Computed values

amorphous HfO2 with 6.7 F per nm², surface O atom (bonded to Hf, and to Mo of the adsorbate; 2.5 Å below the adsorbate-free surface's top heavy atom) beside intact adsorbed MoF6, coverage 0.84 per nm² / PBEsol ΔSCF on r2SCAN+rVV10 geometries (remark: its lab check passed, but had no case like this; one small patch, and a learned potential made the glass; the surface is metastable, as it has a lower form; a bond of the surface opens; less sure, as electrons probably drifted into a level that the hole pulls down) / core-level O 1s binding energy (from the vacuum level of the adsorbate-free surface, calibrated to one measured line) 537.04 eV / core-level O 1s binding-energy shift (relative to the substrate's own line) 1.26 eV
amorphous SiO2 with a surface OH density of 4.1 nm⁻², surface O atom (bonded to Si, and to Si of the adsorbate; 0.3 Å below the adsorbate-free surface's top heavy atom; one of 2 alike) beside the adsorbed product of the step O-H* + O-SiI3* → (O)2SiI2* + HI (earlier: SiI4 binds at O-H and loses I as HI), surface coverage 0.69 nm⁻² / PBEsol ΔSCF on r2SCAN+rVV10 geometries (remark: its lab check passed, but had no case like this; one small patch, and a learned potential made the glass; the surface is metastable, as it has a lower form; the product may have lower forms) / core-level O 1s binding energy (from the vacuum level of the adsorbate-free surface, calibrated to one measured line) 538.24 eV / core-level O 1s binding-energy shift (relative to the substrate's own line) 0.07 eV
hydroxylated α-Al2O3(0001) slab carrying 15.3 bridging OH groups per square nanometer of surface, surface O atom (bonded to 2 Al, and to Si of the adsorbate; level with the adsorbate-free surface's top heavy atom; one of 2 alike) beside the adsorbed product of the step O-H* + O-SiH3* → (O)2SiH2* + H2 (earlier: SiH3(NiPr2) binds at O-H and loses NiPr2 as HNiPr2), surface coverage 0.73 nm⁻² / r2SCAN ΔSCF on r2SCAN+rVV10 geometries (remark: its lab check passed, but had no case like this; the product may have lower forms) / core-level O 1s binding energy (from the vacuum level of the adsorbate-free surface, calibrated to one measured line) 535.05 eV / core-level O 1s binding-energy shift (relative to the substrate's own line) 0.81 eV / initial-state part of the O 1s shift (relative to the substrate's own line) 0.39 eV / final-state (screening) part of the O 1s shift (relative to the substrate's own line) 0.42 eV